Relaxed structures from a DFT study of Ti at the coherent interface of Cu(111) with two sheets of h-BN

They can include metastable forms and reference structures, such as a clean host or a free molecule. Learned potentials proposed many of the starting structures, and made any amorphous part.

A periodic cell (B24Cu83N24Ti), relaxed in r2SCAN+rVV10 with the first 36 atoms held:
132
Lattice="7.5523 4.3603 0 -7.5523 4.3603 0 -1.2587 0.7267 21.7757" pbc="T T T"
B -1.233 2.163 15.722
B 1.284 2.163 15.722
N -2.492 2.89 15.715
N 0.026 2.89 15.715
N 2.543 2.89 15.715
B -5.009 4.343 15.722
B -2.492 4.343 15.722
B 0.026 4.343 15.722
B 2.543 4.343 15.722
B 5.06 4.344 15.722
N -6.268 5.07 15.715
N -3.751 5.07 15.715
N -1.233 5.07 15.715
N 1.284 5.07 15.715
N 3.802 5.07 15.715
N 6.319 5.07 15.715
B -3.751 6.523 15.722
B -1.233 6.523 15.722
B 1.284 6.523 15.722
B 3.802 6.523 15.722
N -2.491 7.25 15.715
N 0.026 7.25 15.715
N 2.543 7.25 15.715
B 0.026 8.704 15.722
Cu -2.492 2.89 18.837
Cu 0.026 2.89 18.837
Cu 2.543 2.89 18.837
Cu -6.268 5.07 18.837
Cu -3.751 5.07 18.837
Cu -1.233 5.07 18.837
Cu 1.284 5.07 18.837
Cu 3.802 5.07 18.837
Cu 6.319 5.07 18.837
Cu -2.491 7.25 18.837
Cu 0.026 7.25 18.837
Cu 2.543 7.25 18.837
Cu -2.496 2.892 1.146
Cu 0.021 2.892 1.148
Cu 2.539 2.892 1.144
Cu -6.276 5.075 1.14
Cu -3.755 5.072 1.147
Cu -1.237 5.073 1.147
Cu 1.284 5.074 1.139
Cu 3.797 5.072 1.147
Cu 6.315 5.073 1.148
Cu -2.496 7.248 1.139
Cu 0.022 7.253 1.144
Cu 2.539 7.253 1.147
Cu -1.239 2.167 3.202
Cu 1.277 2.168 3.203
Cu -2.497 4.345 3.203
Cu 2.54 4.348 3.204
Cu 5.055 4.337 3.192
Cu -5.022 4.351 3.192
Cu 0.028 4.351 3.192
Cu -3.756 6.523 3.204
Cu -1.239 6.524 3.204
Cu 1.282 6.529 3.204
Cu 3.798 6.527 3.203
Cu 0.018 8.708 3.203
Cu 0.017 1.441 5.266
Cu -6.275 3.623 5.257
Cu -3.762 3.623 5.254
Cu -1.228 3.622 5.254
Cu 1.286 3.623 5.257
Cu 3.802 3.613 5.256
Cu -5.018 5.8 5.257
Cu -2.495 5.791 5.267
Cu 0.028 5.798 5.256
Cu 2.546 5.802 5.267
Cu 5.058 5.789 5.254
Cu -1.238 7.972 5.257
Cu 0.051 2.886 7.321
Cu 2.536 2.892 7.302
Cu 3.774 5.049 7.323
Cu 6.335 5.05 7.321
Cu -6.27 5.071 7.313
Cu -3.768 5.103 7.324
Cu -1.229 5.104 7.323
Cu 1.274 5.071 7.314
Cu 2.506 7.248 7.324
Cu -2.498 7.258 7.314
Cu 0.02 7.255 7.302
Ti -2.498 2.893 7.435
Cu -5.006 4.341 9.349
Cu 0.006 4.34 9.345
Cu 5.054 4.362 9.345
Cu 1.294 2.155 9.352
Cu -7.515 4.339 9.352
Cu 2.518 4.339 9.35
Cu -3.757 6.549 9.351
Cu -1.242 6.547 9.35
Cu 1.259 6.516 9.351
Cu -1.222 2.157 9.481
Cu -2.5 4.366 9.483
Cu 3.778 6.519 9.483
N -1.236 2.164 12.442
B -2.496 2.891 12.429
N -2.496 4.346 12.441
N 3.797 6.524 12.441
N 1.281 2.165 12.477
B 0.024 2.892 12.455
B 2.539 2.891 12.469
N -5.013 4.345 12.468
N 0.022 4.345 12.466
N 2.539 4.344 12.475
N 5.057 4.344 12.466
B -6.272 5.072 12.466
B -3.756 5.073 12.455
B -1.235 5.073 12.454
B 1.281 5.072 12.465
B 3.798 5.069 12.454
B 6.316 5.069 12.455
N -3.755 6.525 12.476
N -1.237 6.525 12.475
N 1.28 6.525 12.476
B -2.496 7.251 12.465
B 0.022 7.252 12.469
B 2.537 7.252 12.455
N 0.022 8.705 12.477
Cu -1.235 2.164 20.869
Cu 1.286 2.162 20.871
Cu -5.008 4.343 20.872
Cu -2.492 4.343 20.873
Cu 0.024 4.342 20.871
Cu 2.542 4.345 20.871
Cu 5.061 4.345 20.871
Cu -3.751 6.521 20.869
Cu -1.235 6.523 20.871
Cu 1.286 6.525 20.87
Cu 3.802 6.524 20.873
Cu 0.027 8.703 20.87

A periodic cell (B24Cu83N24Ti), relaxed in r2SCAN+rVV10 with the first 36 atoms held:
132
Lattice="7.5523 4.3603 0 -7.5523 4.3603 0 -1.2587 0.7267 21.7757" pbc="T T T"
B -1.233 2.163 15.722
B 1.284 2.163 15.722
N -2.492 2.89 15.715
N 0.026 2.89 15.715
N 2.543 2.89 15.715
B -5.009 4.343 15.722
B -2.492 4.343 15.722
B 0.026 4.343 15.722
B 2.543 4.343 15.722
B 5.06 4.344 15.722
N -6.268 5.07 15.715
N -3.751 5.07 15.715
N -1.233 5.07 15.715
N 1.284 5.07 15.715
N 3.802 5.07 15.715
N 6.319 5.07 15.715
B -3.751 6.523 15.722
B -1.233 6.523 15.722
B 1.284 6.523 15.722
B 3.802 6.523 15.722
N -2.491 7.25 15.715
N 0.026 7.25 15.715
N 2.543 7.25 15.715
B 0.026 8.704 15.722
Cu -2.492 2.89 18.837
Cu 0.026 2.89 18.837
Cu 2.543 2.89 18.837
Cu -6.268 5.07 18.837
Cu -3.751 5.07 18.837
Cu -1.233 5.07 18.837
Cu 1.284 5.07 18.837
Cu 3.802 5.07 18.837
Cu 6.319 5.07 18.837
Cu -2.491 7.25 18.837
Cu 0.026 7.25 18.837
Cu 2.543 7.25 18.837
Cu -2.498 2.894 1.141
Cu 0.022 2.893 1.14
Cu 2.537 2.894 1.141
Cu -6.273 5.073 1.143
Cu -3.757 5.073 1.143
Cu -1.241 5.071 1.14
Cu 1.277 5.076 1.14
Cu 3.797 5.076 1.14
Cu 6.315 5.072 1.14
Cu -2.5 7.253 1.14
Cu 0.019 7.254 1.141
Cu 2.537 7.254 1.143
Cu -1.239 2.166 3.19
Cu 1.279 2.166 3.197
Cu -5.016 4.347 3.202
Cu -2.5 4.347 3.198
Cu 0.019 4.347 3.192
Cu 2.536 4.349 3.189
Cu 5.054 4.347 3.192
Cu -3.758 6.527 3.197
Cu -1.242 6.527 3.189
Cu 1.277 6.528 3.197
Cu 3.794 6.529 3.198
Cu 0.021 8.707 3.197
Cu -2.499 1.442 5.243
Cu -1.242 3.619 5.243
Cu 1.28 3.618 5.243
Cu 3.794 3.619 5.243
Cu 0.019 5.802 5.243
Cu -1.237 7.98 5.243
Cu 0.023 1.438 5.253
Cu -6.272 3.621 5.258
Cu -3.758 3.621 5.259
Cu -5.015 5.798 5.258
Cu -2.502 5.799 5.253
Cu 2.536 5.805 5.253
Cu -1.246 0.718 7.288
Cu -5.019 2.915 7.335
Cu -2.504 2.897 7.293
Cu 0.012 2.896 7.288
Cu 2.533 2.892 7.29
Cu -6.261 5.066 7.334
Cu -3.777 5.066 7.335
Cu -1.239 5.079 7.287
Cu 1.277 5.071 7.286
Cu 3.79 5.071 7.287
Cu -2.497 7.255 7.286
Cu 0.018 7.257 7.29
Cu -1.241 2.168 9.334
Cu 1.266 2.194 9.33
Cu -2.476 4.346 9.33
Cu 0.015 4.348 9.324
Cu 2.533 4.352 9.334
Cu 5.051 4.35 9.324
Cu -1.246 6.528 9.334
Cu 1.256 6.507 9.33
Cu 3.807 6.508 9.33
Cu -3.751 6.556 9.33
Cu -0.011 8.704 9.33
Ti -5.019 4.349 9.741
N -5.014 4.346 12.161
B -6.292 5.084 12.371
B -3.736 5.084 12.37
B 2.538 7.231 12.37
N -1.239 2.166 12.506
N 1.279 2.165 12.486
B -2.495 2.892 12.479
B 0.018 2.894 12.505
B 2.538 2.894 12.479
N -2.497 4.346 12.485
N 0.021 4.346 12.527
N 2.538 4.345 12.507
N 5.056 4.346 12.527
B -1.235 5.074 12.505
B 1.279 5.07 12.505
B 3.797 5.07 12.505
B 6.312 5.074 12.505
N -3.755 6.526 12.485
N -1.237 6.527 12.507
N 1.28 6.527 12.485
N 3.796 6.526 12.485
B -2.494 7.255 12.505
B 0.019 7.252 12.479
N 0.021 8.707 12.486
Cu -1.232 2.163 20.869
Cu 1.284 2.164 20.869
Cu -5.01 4.344 20.87
Cu -2.491 4.343 20.868
Cu 0.026 4.345 20.868
Cu 2.542 4.345 20.868
Cu 5.059 4.342 20.868
Cu -3.752 6.523 20.869
Cu -1.235 6.524 20.868
Cu 1.284 6.525 20.869
Cu 3.803 6.523 20.868
Cu 0.024 8.703 20.869

A periodic cell (B24Cu84N24Ti), relaxed in r2SCAN+rVV10 with the first 36 atoms held:
133
Lattice="7.5523 4.3603 0 -7.5523 4.3603 0 -1.2587 0.7267 21.7757" pbc="T T T"
B -1.233 2.163 15.722
B 1.284 2.163 15.722
N -2.492 2.89 15.715
N 0.026 2.89 15.715
N 2.543 2.89 15.715
B -5.009 4.343 15.722
B -2.492 4.343 15.722
B 0.026 4.343 15.722
B 2.543 4.343 15.722
B 5.06 4.344 15.722
N -6.268 5.07 15.715
N -3.751 5.07 15.715
N -1.233 5.07 15.715
N 1.284 5.07 15.715
N 3.802 5.07 15.715
N 6.319 5.07 15.715
B -3.751 6.523 15.722
B -1.233 6.523 15.722
B 1.284 6.523 15.722
B 3.802 6.523 15.722
N -2.491 7.25 15.715
N 0.026 7.25 15.715
N 2.543 7.25 15.715
B 0.026 8.704 15.722
Cu -2.492 2.89 18.837
Cu 0.026 2.89 18.837
Cu 2.543 2.89 18.837
Cu -6.268 5.07 18.837
Cu -3.751 5.07 18.837
Cu -1.233 5.07 18.837
Cu 1.284 5.07 18.837
Cu 3.802 5.07 18.837
Cu 6.319 5.07 18.837
Cu -2.491 7.25 18.837
Cu 0.026 7.25 18.837
Cu 2.543 7.25 18.837
Cu -1.248 0.72 1.113
Cu -2.504 2.902 1.107
Cu 0.013 2.895 1.102
Cu 2.527 2.894 1.108
Cu -6.287 5.077 1.111
Cu -3.762 5.078 1.102
Cu -1.249 5.083 1.111
Cu 1.27 5.079 1.104
Cu 3.783 5.081 1.098
Cu -2.509 7.258 1.113
Cu 0.006 7.261 1.112
Cu 2.528 7.258 1.104
Cu -3.769 2.178 3.135
Cu -5.027 4.354 3.131
Cu 0.008 4.353 3.131
Cu 2.521 4.352 3.135
Cu 5.032 4.36 3.136
Cu 1.258 6.539 3.135
Cu -1.247 2.178 3.15
Cu 1.259 2.165 3.154
Cu -2.506 4.364 3.153
Cu -3.77 6.528 3.15
Cu -1.26 6.542 3.163
Cu -0.004 8.718 3.162
Cu -0.005 1.446 5.226
Cu -2.51 1.458 5.168
Cu -3.764 3.638 5.165
Cu -1.235 3.642 5.183
Cu 1.259 3.618 5.166
Cu 3.774 3.621 5.168
Cu -5.032 5.786 5.183
Cu -2.516 5.818 5.226
Cu -0.004 5.815 5.178
Cu 2.514 5.814 5.152
Cu -1.282 8.005 5.212
Cu 1.254 7.994 5.178
Cu -5.025 2.909 7.177
Cu -2.491 2.929 7.169
Cu 2.509 2.869 7.17
Cu 1.26 5.074 7.177
Cu 3.774 5.086 7.155
Cu -1.296 0.765 7.289
Cu 0.008 2.922 7.254
Cu -6.3 5.106 7.258
Cu -3.787 5.069 7.254
Cu -1.28 5.079 7.258
Cu -2.571 7.277 7.289
Ti -0.019 7.276 7.371
Cu -3.711 2.258 9.091
Cu 2.481 4.262 9.092
Cu -1.249 2.218 9.294
Cu 1.238 2.165 9.284
Cu -5.063 4.347 9.277
Cu -2.516 4.383 9.284
Cu -0.004 4.388 9.277
Cu 4.981 4.389 9.323
Cu -3.806 6.51 9.295
Cu 1.321 6.502 9.367
Cu -1.28 6.556 9.431
Cu -0.026 8.728 9.431
Cu 3.115 5.468 10.887
B -1.179 0.68 12.623
N -1.185 2.133 12.602
N 1.333 2.135 12.575
B 2.591 2.849 12.625
B -2.434 2.866 12.625
B 0.074 2.86 12.571
N -4.961 4.316 12.6
N -2.445 4.312 12.575
N 0.072 4.313 12.6
B -6.219 5.042 12.562
B -3.702 5.04 12.571
B -1.186 5.039 12.562
N -3.702 6.494 12.602
N -1.185 6.492 12.57
B -2.441 7.216 12.623
B 0.069 7.223 12.592
N 0.075 8.676 12.57
B -4.969 2.873 12.68
N 2.591 4.313 12.734
N 5.123 4.305 12.731
B 1.317 5.041 12.68
N 1.327 6.497 12.685
N 3.85 6.494 12.734
B 3.875 5.026 12.802
Cu 1.277 6.528 20.847
Cu -3.754 2.167 20.852
Cu -1.24 2.165 20.851
Cu 1.276 2.165 20.852
Cu -5.016 4.345 20.85
Cu -2.497 4.35 20.852
Cu 0.021 4.348 20.85
Cu 2.538 4.345 20.852
Cu 5.054 4.347 20.854
Cu -3.755 6.529 20.851
Cu -1.239 6.529 20.854
Cu 0.018 8.706 20.853

A periodic cell (B24Cu84N24Ti, net moment 1.8 μB), relaxed in r2SCAN+rVV10 with the first 36 atoms held:
133
Lattice="7.5523 4.3603 0 -7.5523 4.3603 0 -1.2587 0.7267 21.7757" pbc="T T T"
B -1.233 2.163 15.722
B 1.284 2.163 15.722
N -2.492 2.89 15.715
N 0.026 2.89 15.715
N 2.543 2.89 15.715
B -5.009 4.343 15.722
B -2.492 4.343 15.722
B 0.026 4.343 15.722
B 2.543 4.343 15.722
B 5.06 4.344 15.722
N -6.268 5.07 15.715
N -3.751 5.07 15.715
N -1.233 5.07 15.715
N 1.284 5.07 15.715
N 3.802 5.07 15.715
N 6.319 5.07 15.715
B -3.751 6.523 15.722
B -1.233 6.523 15.722
B 1.284 6.523 15.722
B 3.802 6.523 15.722
N -2.491 7.25 15.715
N 0.026 7.25 15.715
N 2.543 7.25 15.715
B 0.026 8.704 15.722
Cu -2.492 2.89 18.837
Cu 0.026 2.89 18.837
Cu 2.543 2.89 18.837
Cu -6.268 5.07 18.837
Cu -3.751 5.07 18.837
Cu -1.233 5.07 18.837
Cu 1.284 5.07 18.837
Cu 3.802 5.07 18.837
Cu 6.319 5.07 18.837
Cu -2.491 7.25 18.837
Cu 0.026 7.25 18.837
Cu 2.543 7.25 18.837
Cu -1.236 0.714 1.097
Cu -2.502 2.896 1.105
Cu 0.021 2.891 1.097
Cu 2.543 2.896 1.105
Cu -6.275 5.074 1.097
Cu -3.756 5.074 1.108
Cu -1.239 5.071 1.108
Cu 1.28 5.072 1.108
Cu 3.798 5.075 1.108
Cu 0.021 7.247 1.105
Cu -2.495 7.253 1.108
Cu 2.536 7.253 1.108
Cu -1.243 2.169 3.128
Cu 1.285 2.169 3.128
Cu 0.021 4.337 3.134
Cu -5.022 4.351 3.133
Cu -2.504 4.35 3.15
Cu 2.547 4.35 3.15
Cu 5.064 4.35 3.133
Cu -3.748 6.531 3.15
Cu -1.237 6.517 3.15
Cu 1.279 6.518 3.15
Cu 3.79 6.531 3.15
Cu 0.021 8.7 3.128
Cu 0.024 1.438 5.134
Cu -2.502 1.448 5.169
Cu -3.786 3.637 5.178
Cu -1.248 3.62 5.169
Cu 1.294 3.62 5.168
Cu 3.832 3.636 5.179
Cu -5.004 5.808 5.169
Cu -2.494 5.798 5.218
Cu 0.024 5.76 5.179
Cu 2.541 5.798 5.218
Cu -1.231 7.966 5.168
Cu 1.278 7.967 5.169
Cu -2.559 2.929 7.16
Cu 0.019 2.896 7.153
Cu 2.597 2.929 7.16
Cu -6.273 5.073 7.153
Cu 6.311 5.073 7.153
Cu 0.019 7.184 7.16
Cu -1.245 5.047 7.263
Cu 1.282 5.047 7.263
Cu -3.778 5.091 7.262
Cu 3.816 5.092 7.263
Cu -2.473 7.264 7.263
Cu 2.511 7.264 7.262
Cu -1.339 2.225 9.083
Cu 1.375 2.223 9.082
Cu 0.018 8.595 9.081
Cu -3.785 2.192 9.29
Cu 0.017 4.288 9.32
Cu -5.069 4.378 9.318
Cu -2.535 4.359 9.29
Cu 2.569 4.358 9.29
Cu 5.105 4.378 9.32
Cu -1.233 6.493 9.29
Cu 1.268 6.492 9.29
Cu -3.732 6.553 9.29
Ti 0.019 1.44 10.883
B -2.509 2.9 12.607
B 2.547 2.9 12.607
N -2.495 4.346 12.598
N 2.533 4.346 12.598
B -3.751 5.072 12.607
B -1.241 5.08 12.607
B 1.28 5.08 12.607
B 3.789 5.072 12.607
N -3.759 6.525 12.598
N -1.241 6.531 12.598
N 1.279 6.531 12.598
N 3.798 6.524 12.598
B -2.503 7.249 12.607
B 0.019 7.242 12.607
B 2.541 7.249 12.607
N -1.234 2.164 12.711
N 1.272 2.163 12.71
N -5.002 4.34 12.682
N 5.041 4.339 12.681
N -7.533 4.354 12.71
N 0.019 4.363 12.681
B 0.019 2.929 12.769
B -6.244 5.056 12.77
B 6.282 5.056 12.769
Cu -1.234 2.163 20.844
Cu 1.285 2.164 20.851
Cu -5.011 4.344 20.85
Cu -2.493 4.344 20.851
Cu 0.027 4.344 20.851
Cu 2.544 4.344 20.851
Cu 5.06 4.342 20.851
Cu -3.751 6.524 20.852
Cu -1.233 6.522 20.851
Cu 1.284 6.524 20.852
Cu 3.801 6.524 20.851
Cu 0.025 8.703 20.851

A slab (B24Cu83N24Ti), relaxed in r2SCAN+rVV10 with the first 36 atoms held:
132
Lattice="7.5523 4.3603 0 -7.5523 4.3603 0 0 0 31.69" pbc="T T F"
B -1.234 2.165 9.799
B 1.283 2.165 9.799
N -2.493 2.891 9.792
N 0.024 2.891 9.792
N 2.542 2.891 9.792
B -5.011 4.345 9.799
B -2.493 4.345 9.799
B 0.024 4.345 9.799
B 2.542 4.345 9.799
B 5.059 4.345 9.799
N -6.269 5.071 9.792
N -3.752 5.072 9.792
N -1.234 5.072 9.792
N 1.283 5.072 9.792
N 3.801 5.072 9.792
N 6.318 5.072 9.792
B -3.752 6.525 9.799
B -1.234 6.525 9.799
B 1.283 6.525 9.799
B 3.801 6.525 9.799
N -2.493 7.251 9.792
N 0.024 7.252 9.792
N 2.542 7.252 9.792
B 0.024 8.705 9.799
Cu -2.493 2.891 12.914
Cu 0.024 2.891 12.914
Cu 2.542 2.891 12.914
Cu -6.269 5.071 12.914
Cu -3.752 5.072 12.914
Cu -1.234 5.072 12.914
Cu 1.283 5.072 12.914
Cu 3.801 5.072 12.914
Cu 6.318 5.072 12.914
Cu -2.493 7.251 12.914
Cu 0.024 7.252 12.914
Cu 2.542 7.252 12.914
N -1.235 2.165 6.506
N 1.282 2.165 6.506
B -2.494 2.891 6.508
B 0.023 2.892 6.508
B 2.541 2.891 6.508
N -5.012 4.345 6.506
N -2.494 4.345 6.506
N 0.023 4.345 6.506
N 2.541 4.345 6.506
N 5.058 4.345 6.506
B -6.27 5.072 6.508
B -3.753 5.072 6.508
B -1.235 5.072 6.508
B 1.282 5.072 6.508
B 3.8 5.072 6.508
B 6.317 5.072 6.508
N -3.753 6.525 6.506
N -1.235 6.525 6.506
N 1.282 6.525 6.506
N 3.8 6.525 6.506
B -2.494 7.252 6.508
B 0.023 7.252 6.508
B 2.541 7.252 6.508
N 0.023 8.705 6.506
Cu -1.236 2.166 14.948
Cu 1.285 2.165 14.949
Cu -2.494 4.344 14.95
Cu 0.023 4.344 14.949
Cu 2.542 4.347 14.949
Cu 5.06 4.346 14.949
Cu -3.751 6.523 14.948
Cu -1.236 6.524 14.949
Cu 1.284 6.526 14.947
Cu 0.026 8.704 14.949
Cu -5.01 4.344 14.951
Cu 3.8 6.526 14.951
Cu -2.489 1.44 17.001
Cu 0.025 1.442 16.994
Cu -6.265 3.62 17.002
Cu -3.747 3.621 17
Cu -1.23 3.621 17.002
Cu 1.287 3.621 16.999
Cu 3.804 3.616 16.994
Cu -5.006 5.801 17.001
Cu -2.489 5.801 17.002
Cu 0.033 5.803 16.995
Cu 2.546 5.801 17.002
Cu -1.23 7.981 16.999
Cu -6.271 5.08 19.048
Cu -1.222 5.079 19.047
Cu 3.806 5.066 19.048
Cu -1.231 0.716 19.06
Cu -5.004 2.895 19.058
Cu -2.489 2.895 19.059
Cu 0.026 2.897 19.06
Cu 2.548 2.892 19.06
Cu -3.746 5.073 19.059
Cu 1.291 5.076 19.059
Cu -2.488 7.251 19.06
Cu 0.032 7.257 19.059
Cu -1.237 2.171 21.124
Cu 1.28 2.167 21.113
Cu 2.548 4.34 21.113
Cu 5.059 4.341 21.113
Cu -7.529 4.353 21.113
Cu -5.016 4.351 21.112
Cu -2.48 4.352 21.112
Cu 0.033 4.352 21.113
Cu -3.748 6.52 21.124
Cu -1.224 6.529 21.113
Cu 1.292 6.531 21.123
Cu 3.803 6.517 21.112
Cu 0.035 1.44 23.174
Cu 2.537 1.473 23.182
Cu -1.195 3.619 23.183
Cu 1.29 3.623 23.161
Cu 3.808 3.626 23.174
Cu -2.473 5.833 23.183
Cu 0.028 5.8 23.174
Cu 2.526 5.777 23.18
Cu 5.088 5.777 23.182
Cu -1.226 7.982 23.161
Cu 1.257 7.976 23.18
Ti -3.745 3.622 23.293
Cu -1.208 0.707 25.218
Cu 0.051 2.883 25.219
Cu 2.551 2.917 25.218
Cu -6.25 5.068 25.213
Cu -1.237 5.07 25.219
Cu 1.27 5.067 25.22
Cu 3.808 5.09 25.213
Cu 0.014 7.243 25.22
Cu -2.487 7.279 25.219
Cu -2.465 2.886 25.337
Cu -3.743 5.099 25.337
Cu 2.528 7.244 25.336

A slab (B24Cu83N24Ti, net moment 0.7 μB), relaxed in r2SCAN+rVV10 with the first 36 atoms held:
132
Lattice="7.5523 4.3603 0 -7.5523 4.3603 0 0 0 31.69" pbc="T T F"
B -1.234 2.165 9.799
B 1.283 2.165 9.799
N -2.493 2.891 9.792
N 0.024 2.891 9.792
N 2.542 2.891 9.792
B -5.011 4.345 9.799
B -2.493 4.345 9.799
B 0.024 4.345 9.799
B 2.542 4.345 9.799
B 5.059 4.345 9.799
N -6.269 5.071 9.792
N -3.752 5.072 9.792
N -1.234 5.072 9.792
N 1.283 5.072 9.792
N 3.801 5.072 9.792
N 6.318 5.072 9.792
B -3.752 6.525 9.799
B -1.234 6.525 9.799
B 1.283 6.525 9.799
B 3.801 6.525 9.799
N -2.493 7.251 9.792
N 0.024 7.252 9.792
N 2.542 7.252 9.792
B 0.024 8.705 9.799
Cu -2.493 2.891 12.914
Cu 0.024 2.891 12.914
Cu 2.542 2.891 12.914
Cu -6.269 5.071 12.914
Cu -3.752 5.072 12.914
Cu -1.234 5.072 12.914
Cu 1.283 5.072 12.914
Cu 3.801 5.072 12.914
Cu 6.318 5.072 12.914
Cu -2.493 7.251 12.914
Cu 0.024 7.252 12.914
Cu 2.542 7.252 12.914
B -1.234 0.712 6.501
N -3.751 2.165 6.499
N -1.234 2.165 6.499
N 1.284 2.165 6.499
B -5.01 2.892 6.501
B -2.493 2.892 6.501
B 0.025 2.892 6.501
B 2.542 2.892 6.501
N -7.528 4.345 6.499
N -5.01 4.345 6.499
N -2.493 4.345 6.499
N 0.025 4.345 6.499
N 2.542 4.345 6.499
N 5.06 4.345 6.499
B -6.269 5.072 6.501
B -3.751 5.072 6.501
B -1.234 5.072 6.501
B 1.283 5.072 6.501
B 3.801 5.072 6.501
N -3.751 6.525 6.499
N -1.234 6.525 6.499
N 1.283 6.525 6.499
B -2.493 7.252 6.501
B 0.025 7.252 6.501
Cu -3.75 2.165 14.949
Cu -1.233 2.164 14.948
Cu 1.283 2.166 14.947
Cu -5.01 4.345 14.947
Cu -2.492 4.344 14.949
Cu 0.025 4.346 14.949
Cu 2.541 4.346 14.948
Cu 5.058 4.344 14.949
Cu -3.753 6.524 14.948
Cu -1.236 6.525 14.949
Cu 1.283 6.527 14.948
Cu 0.024 8.705 14.948
Cu -2.486 1.44 16.999
Cu 0.031 1.441 17
Cu -6.264 3.622 17
Cu -3.747 3.622 16.999
Cu -1.227 3.621 16.998
Cu 1.289 3.621 16.999
Cu 3.804 3.62 16.999
Cu -5.006 5.801 17
Cu -2.489 5.801 16.999
Cu 0.03 5.804 16.999
Cu 2.547 5.803 16.998
Cu -1.228 7.983 16.999
Cu -1.227 0.717 19.058
Cu -5.005 2.895 19.057
Cu -2.489 2.897 19.052
Cu 0.03 2.895 19.057
Cu 2.548 2.894 19.058
Cu -6.263 5.075 19.059
Cu -3.747 5.076 19.058
Cu -1.228 5.075 19.053
Cu 1.289 5.073 19.052
Cu 3.807 5.075 19.053
Cu -2.485 7.257 19.052
Cu 0.032 7.256 19.058
Cu -3.749 2.17 21.111
Cu -1.232 2.171 21.114
Cu 1.288 2.168 21.115
Cu -7.522 4.349 21.115
Cu -5.005 4.348 21.115
Cu 0.03 4.346 21.111
Cu 2.548 4.345 21.111
Cu -2.49 4.351 21.111
Cu 5.069 4.351 21.111
Cu -3.742 6.531 21.114
Cu -1.225 6.531 21.111
Cu 1.289 6.524 21.114
Cu 0.037 1.441 23.18
Cu -2.493 1.451 23.164
Cu -6.261 3.628 23.18
Cu -3.75 3.628 23.165
Cu -1.236 3.626 23.162
Cu 1.293 3.616 23.165
Cu 3.82 3.627 23.164
Cu -5.005 5.802 23.18
Cu -2.476 5.811 23.164
Cu 0.036 5.792 23.164
Cu 2.548 5.794 23.162
Cu -1.219 7.988 23.168
Cu -2.483 2.897 25.224
Cu 0.015 2.934 25.213
Cu 2.568 2.933 25.216
Cu -3.703 5.074 25.216
Cu -1.226 5.078 25.219
Cu 1.293 5.078 25.224
Cu 3.81 5.077 25.219
Cu 6.288 5.076 25.214
Cu 0.013 7.224 25.214
Cu 2.574 7.223 25.213
Cu -2.484 7.257 25.225
Ti -6.26 5.078 25.398
